Simulation summary

regular O atom (as a self-trapping site) near the interface of SiO2 on Si3N4, 2.5 Å into the amorphous SiO2 from interface 1, at a site bonded to 2 Si
functional: TASK
remark: one site in one model; shallow levels aren't counted
only stable charge state within the gap of amorphous Si3N4: 0.00 e